Within RPBE//rev-vdW-DF2, Mo((CH3)3CN)2Cl2 adsorbed on Mo(110) precovered with 2.3 (CH3)3CN per nm² (1.75 nm² cell) (remark: the same calculation in rev-vdW-DF2 missed its lab check on clean surfaces; it may split as it lands) is found to have an adsorption energy (negative if bound) of 1.66 eV.
An F atom (bonded to C, and to Zr of the surface; F-C 1.49 Å, F-surface Zr 2.51 Å) of intact adsorbed hexafluorobutadiene on clean monoclinic ZrO2(-111) surface (coverage 0.75 per nm²) was studied in r2SCAN+rVV10 (remark: at best metastable, as a reacted form is lower), where its height above the adsorbate-free surface's top heavy atom equals 1.0 Å.
Vacancy-mediated migration of Mn in TiSi2 in Cmcm (on Ti's site, paired with a vacancy of Ti, axes a < c < b) was studied in RPBE on r2SCAN geometries (remark: the same calculation in r2SCAN missed its lab check; an upper bound), where its activation energy of diffusion at a fixed vacancy concentration equals 4.14 eV.
An In atom (bonded to 6 O; 3.89 Å from the defect) at an O vacancy holding two H (charge 0; as two H on metals; the missing O was bonded to 2 In and 1 Zn; nearest metals Zn at 2.0 Å, In at 2.2 Å, In at 2.5 Å, Zn at 2.7 Å and In at 3.5 Å) in indium zinc oxide (amorphous, 5 In per 1 Zn) was studied in DFT (r2SCAN) (remark: such values missed their lab check, which had only other elements; a learned potential made the glass; includes a lasting rearrangement of the glass), where its quadrupole coupling C_Q of ¹¹⁵In equals -193 MHz and its field-gradient asymmetry η equals 0.86.
Within r2SCAN+rVV10, a free-standing HfO2 slab (parent phase: monoclinic P21/c, orientation: (111), cation layers: 6) (bare, doped with 2 Gd for Hf and 1 O vacancy per 49 Å² cell, dopants in the second cation layer) (remark: not checked against measurements) is found to have a mean change on doping in the bond vectors of cation layer 1 (counted from the face near the dopants) of 0.44 Å, a mean change on doping in the bond vectors of cation layer 2 (counted from the face near the dopants) of 0.38 Å, a mean change on doping in the bond vectors of cation layer 3 (counted from the face near the dopants) of 0.14 Å, a mean change on doping in the bond vectors of cation layer 4 (counted from the face near the dopants) of 0.06 Å, a mean change on doping in the bond vectors of cation layer 5 (counted from the face near the dopants) of 0.03 Å and a mean change on doping in the bond vectors of cation layer 6 (counted from the face near the dopants) of 0.01 Å.
Within scalar-relativistic CCSD(T), an isolated pair of neutral P and Mn atoms (lowest electronic state found, head-on collision, by centre-of-mass energy) (remark: not checked against measurements) is found to have a distance of closest approach (at 1 eV) of 1.739 Å, a distance of closest approach (at 3 eV) of 1.602 Å, a distance of closest approach (at 10 eV) of 1.395 Å, a distance of closest approach (at 100 eV) of 0.899 Å, a distance of closest approach (at 300 eV) of 0.685 Å and a distance of closest approach (at 1000 eV) of 0.4574 Å.
Within DFT (r2SCAN), an O atom (bonded to 1 In, 1 Ga and 2 Zn; 3.94 Å from the defect) at interstitial H (charge +1; as a hydroxyl; nearest metals In at 2.4 Å, Zn at 2.4 Å, Zn at 2.5 Å, Zn at 2.6 Å and Zn at 2.7 Å) in amorphous indium gallium zinc oxide with an atomic ratio of In:Ga:Zn = 2:1:3 (remark: such values missed their lab check; a learned potential made the glass) is found to have a quadrupole coupling C_Q of ¹⁷O of 1.19 MHz and a field-gradient asymmetry η of 0.66.
An O atom (bonded to 2 Ga and 1 Zn; 2.92 Å from the defect) at an O vacancy holding one H (charge -1; as H on metal; the missing O was bonded to 2 Ga and 1 Zn; nearest metals Ga at 1.4 Å, Zn at 1.8 Å, Ga at 2.2 Å, Ga at 3.1 Å and Ga at 3.2 Å) in gallium zinc oxide (amorphous, 2 Ga per 1 Zn) was studied in DFT (r2SCAN) (remark: such values missed their lab check; a learned potential made the glass; metals trap two of the electrons), where its quadrupole coupling C_Q of ¹⁷O equals 5.35 MHz and its field-gradient asymmetry η equals 0.68.